First-principles data

crystal & space group & system & method & remark & result \\
\hline
(10-10)-oriented Al2O3 surface & No. 194 & 7.8-Å-thick slab & LDA & - & IP 6.59 eV \\
RhPd2Cu9 & No. 123 & neutral missing Rh atom, 48-atom simulation cell, with respect to the elemental phases & PET-OMat-S (machine-learned potential) & - & defect formation energy 1.00 eV \\
ordered Ta2Se0.5S0.5 & No. 74 & - & mBEEF & - & calculated energy gap 0.00 eV \\
Mn2ZnGa & No. 225 & - & PBEsol & - & lowest optical phonon frequency at Γ (imaginary shown as negative) 202.7 cm⁻¹ \\
(001)-oriented orthorhombic TlO4Cl surface & No. 62 & 3.7-Å-thick slab & SevenNet-0 (machine-learned potential) & - & surface energy 0.07 J/m^2 \\
Ag4Hg2SiGeSe4Te4 & No. 5 & - & TASK & - & electron effective mass m* 0.11 m0 \\
(010)-oriented AuSnSbTe3 surface & No. 11 & 4.3-Å-thick slab & HSE06 & - & calculated min. direct gap 1.275 eV \\
BaSi4O9 & No. 188 & S dopant on an O site (3-fold site), 1/18 substitution & PBEsol & - & substitutional energy 4.07 eV \\
Pd2InO4 & No. 15 & - & HSE06 & - & DOS within ~0.4 eV of E_F 0.104 states/eV per atom \\
Au4CuGa & - & (010) film, about 11 Å thick ({001} on the underlying tetragonal axes), with Pt for the outermost Au & r2SCAN & - & DOS within ~0.2 eV of E_F 0.315 states/eV per atom \\
Sr2Hf3S8 & No. 12 & P dopant on a S site (site 2 of 3), 1/16 substitution & r2SCAN & - & substitutional energy 2.84 eV \\
SnPt3S8 & - & neutral S vacancy (site 2 of 4) in a sheet, 36-atom cell & HSE06 & - & geometric thickness (center to center of the outermost atoms) 2.793 Å; average outward movement of the atoms coordinating the defect site -0.015 Å; largest displacement of a host atom 0.097 Å \\
TiBi2FeO6 & No. 146 & neutral missing Bi atom (site 2 of 2), 30 atoms/cell & r2SCAN & - & cell spin magnetic moment 15 μB; largest local magnetic moment (spin contribution) 4.045 μB \\
InAlTe3 & No. 160 & Ga dopant on an Al site, 1/7 substitution & LDA & doubtful: it includes the strain energy of another functional's geometry & substitutional energy 0.63 eV \\
(001)-oriented LuNiAl2 surface & No. 63 & 13.5-Å-thick slab & r2SCAN & - & work function Φ 4.05 eV \\
PdPtNi2GeTi & No. 99 & - & PBEsol & doubtful: the average over energy may be far from the value at the Fermi level itself, and can even change the other way & DOS within ~0.4 eV of E_F 0.471 states/eV per atom \\
Zn2SiO4 & I-42d & Cr substituting for Zn, 1 in 12 & r²SCAN+rVV10 & - & cell spin magnetic moment 4 μB; largest local magnetic moment (spin contribution) 3.212 μB \\
(001)-oriented rock-salt CrN surface & - & 6.1-Å-thick slab & r2SCAN & not the ground state & DOS within ~0.2 eV of E_F 0.728 states/eV per atom; spin polarization near the Fermi level 97.19 %; largest local magnetic moment (spin contribution) 3.086 μB \\
(010)-oriented Cr2Ag2SbS6 surface & No. 12 & 10.7-Å-thick slab & LDA & - & electron affinity (EA) 4.76 eV \\
Hf2RhAl3 & No. 166 & Ge dopant on an Al site, 8.33% Ge-doped & HSE06 & - & DOS within ~0.4 eV of E_F 0.503 states/eV per atom \\
ordered Mg0.5Zn0.5Te & No. 31 & - & PBEsol & - & volume per atom 30.6 Å^3/atom \\
SrV3O7 & No. 59 & Cl dopant on an O site (2-fold site), 1/28 substitution & PBEsol & - & calculated largest gap near E_F 0.239 eV; calculated E_LUMO − E_HOMO 0.239 eV \\
TiCo2Al2 & R3m & - & r2SCAN & - & net magnetic moment μ 0.38 μB/atom \\
Co2Pt6Cu5Ni3 & No. 5 & - & r2SCAN & - & Ni–neighbour distance averaged over the 12 closest atoms 2.619 Å; Cu–neighbour distance averaged over the 12 closest atoms 2.638 Å \\